Calculated properties

compound  case  method  remark  result
RuAl(110) (clean surface)  surface Ru atom (bonded to 6 Al and 4 Ru, and to Si and Cl of the adsorbate; 0.2 Å above the adsorbate-free surface's top heavy atom; one of 2 alike) beside reacted SiMeCl3 (split into CH3Si (on Al and Ru) and 3 × Cl (on Al and Ru)), surface concentration Γ = 1.00 nm⁻²  PBEsol ΔSCF on r2SCAN+rVV10 geometries  its lab check passed, but had no case like this; its calibration, in a metal, may not carry over; other products may be lower  core-level Ru 3d5/2 binding energy (from the Fermi level, calibrated to one measured line) 279.10 eV
Ru(0001) with one hcp-bound O atom per four top-layer Ru atoms (2×2 periodicity)  surface Ru atom (bonded to 9 Ru, and to 2 O of the adsorbate; 1.1 Å below the adsorbate-free surface's top heavy atom) beside reacted O2 (split into 2 × O (on Ru)), surface concentration Γ = 0.99 nm⁻²  PBEsol ΔSCF on r2SCAN+rVV10 geometries  other products may be lower  core-level Ru 3d5/2 binding energy (from the Fermi level, calibrated to one measured line) 280.13 eV; core-level Ru 3d5/2 binding-energy shift (relative to the substrate's own line) 0.14 eV
bare Cu(111)  Ru atom (in O3Ru; bonded to 3 O, and to 2 Cu of the surface) of the adsorbed product of the step RuO4 → RuO3* + O*, coverage 1.14 per nm²  r2SCAN ΔSCF on r2SCAN+rVV10 geometries  its lab check passed, but had no case like this; its calibration, in a metal, may not carry over; the product may have lower forms; less sure for a transition metal in a compound  core-level Ru 3d5/2 binding energy (from the Fermi level, calibrated to one measured line) 281.25 eV
clean Rh(111)  Ru atom (in O3Ru; bonded to 3 O, and to Rh of the surface) of reacted RuO4 (split into O3Ru (on Rh) and O (on Rh)), surface concentration Γ = 1.01 nm⁻²  PBEsol ΔSCF on r2SCAN+rVV10 geometries  its lab check passed, but had no case like this; its calibration, in a metal, may not carry over; other products may be lower; less sure for a transition metal in a compound  core-level Ru 3d5/2 binding energy (from the Fermi level, calibrated to one measured line) 281.74 eV